rhombohedral Ag4Co3IrTe8 (space group R-3m) by PBEsol (remark: doubtful: the cell and its end members may not have kept one structure) → energy of mixing from AgIrTe2 and AgCoTe2 in the R-3m structure 12.71 meV/atom